Computed values

RPA@r2SCAN run on ScRh2NiB (P4/mmm, #123) finished: formation energy per atom = -0.69 eV/atom
PBEsol+D3(BJ) run on BaSr2MgTe4 (P2/m, #10) (remark: doubtful: it includes the strain energy of another functional's geometry) finished: formation energy per atom = -1.42 eV/atom
r2SCAN+SOC run on RbKPtF6 (P312, #149) finished: formation energy per atom = -2.34 eV/atom
SG4 run on VP2 (C2/m) finished: formation energy per atom = -0.78 eV/atom
HSE06 run on Nb2W (I4/mmm, #139) finished: formation energy per atom = -0.03 eV/atom
r²SCAN run on ordered CaZn2Si1.5Ge0.5 (Amm2, #38) finished: formation energy per atom = -0.34 eV/atom
r²SCAN run on Cs2CdTe2 (Ibam, #72) finished: formation energy per atom = -1.11 eV/atom
PBEsol run on ordered Al0.5Ga1.5S3 (P1, #1) finished: formation energy per atom = -0.79 eV/atom
LDA run on CdHg2Se2Te (Imm2, #44) (remark: doubtful: it includes the strain energy of another functional's geometry) finished: formation energy per atom = -0.27 eV/atom
SOGGA run on BaCuIn3 (Pm-3m, #221) finished: formation energy per atom = -0.15 eV/atom
HSE06 run on VTaNbC3 (Imm2) (remark: doubtful: it includes the strain energy of another functional's geometry) finished: formation energy per atom = -0.61 eV/atom
rVV10 run on Hf2PdTe3Se3 (R3, #146) finished: formation energy per atom = -0.73 eV/atom
r2SCAN+SOC run on Ta3Nb3Cd3Ag (Amm2, #38) finished: formation energy per atom = 0.13 eV/atom
HSE06 run on IrNi (Pmmn, #59) finished: formation energy per atom = 0.12 eV/atom
r2SCAN-L run on TaRu2Pt (I-4m2, #119) finished: formation energy per atom = -0.36 eV/atom
PET-OMAD-S (machine-learned potential) run on BaCdBiBr (R-3m, #166) finished: formation energy per atom = -1.11 eV/atom